Within DFT (r2SCAN), Ba1 F1 S2 Y1 (P4/mmm) is found to have a hole effective mass mh* harmonically averaged over directions of 0.593 m_0.
F3 W1 (C2/m) (+1.6% biaxial strain in the (001) plane) was studied in hybrid DFT (HSE06), where its calculated band gap equals 1.10 eV.
Cu3 S4 Zr1 (I-42m) was studied in vdW-DF3-opt2, where its formation enthalpy equals -0.73 eV per atom.
Within DFT (r2SCAN), C2 Ca1 N2 Se2 (C2/c) (+3.6% uniaxial strain along [010]) is found to have a calculated band gap of 3.28 eV.
Cd1 Hg1 O2 (P63/mmc) was studied in DFT (PBEsol) (remark: without LO-TO splitting), where its highest phonon wavenumber at q = 0 (without LO–TO splitting) equals 707 1/cm.
Within optB88-vdW, Au1 Ir1 S2 (R-3m) is found to have a mean atomic volume of 19.7 Å3/atom.
Within rVV10, P1 Se4 Y1 (P-1) (at 0.5 GPa) is found to have a mean atomic volume of 26.7 Å3/atom.
Within hybrid DFT (HSE06), Ca1 F6 Te1 (C2/m) is found to have a Debye temperature derived from elastic moduli of 299.4 K.
Ag1 As2 Ba1 Zn1 (I-4m2) was studied in rSCAN, where its formation enthalpy equals -0.62 eV per atom.
Within DFT (PBEsol), Mg2 S1 Te1 (P3m1) (at 2 GPa) (remark: doubtful: two programs disagree under PBEsol) is found to have a c-axis lattice thermal conductivity at 300 K of 5.352 W m-1 K-1.
Within r2SCAN+D4, zinc-blende GaSb is found to have a mean atomic volume of 28.5 Å3/atom.
Within DFT (r2SCAN), As1 In4 P2 Sb1 (P3m1) is found to have a mean atomic volume of 28.7 Å3/atom.
Within r2SCAN+SOC, F6 Sn1 Sr1 (Fm-3m) (remark: doubtful) is found to have a hole effective mass mh* harmonically averaged over directions of 6.163 m_0.
Within DSH, TaTe2H (R3m) is found to have a calculated band gap of 1.83 eV.
Ag2 Al3 Cu1 W2 (P4mm) was studied in DFT-LDA, where its near-Fermi-level density of states (DOS, window half-width ≈ 0.2 eV) equals 0.528 states/eV per atom.
PtAu (P4/nmm) was studied in DFT-LDA, where its formation enthalpy equals 0.04 eV per atom.
Within OFR2, Li2Ga (Cmcm) is found to have a near-Fermi-level density of states (DOS, window half-width ≈ 0.2 eV) of 0.229 states/eV per atom.
Within hybrid DFT (HSE06), Si2 Ta2 Ti1 Zr1 (P4mm) is found to have a near-Fermi-level density of states (DOS, window half-width ≈ 0.2 eV) of 0.344 states/eV per atom.
Within rev-vdW-DF2, Br1 Sb1 Se1 (P3m1) is found to have a mean atomic volume of 29.8 Å3/atom.
Al1 Y1 Zn2 (Amm2) was studied in DFT (r2SCAN), where its mean atomic volume equals 18.5 Å3/atom.
Within DFT (PBEsol), Ba1 Bi1 Hg1 K1 (F-43m) (remark: doubtful) is found to have an ε∞ (isotropic average) of 20.65, a lattice thermal conductivity (κxx + κyy + κzz)/3 at 300 K of 0.439 W m-1 K-1, an isotopically pure lattice thermal conductivity κ_pure at 300 K, averaged over x, y and z of 0.440 W m-1 K-1 and a direction-averaged n(0) of 4.544.
Cu2 In1 (Cmcm) (+1.5% biaxial strain in the (001) plane, other dimensions held) was studied in DFT (PBEsol) (remark: without LO-TO splitting), where its highest phonon wavenumber at q = 0 (without LO–TO splitting) equals 215 1/cm.
Within MACE-MPA-0 (machine-learned potential), Al1 Mo3 Ni3 Ti5 (Cmm2) is found to have a formation enthalpy of -0.30 eV per atom.
Within r2SCAN-L, Ba2 Hf1 O6 Pt1 (Fm-3m) (remark: doubtful) is found to have an electron effective mass of 0.49 m_0.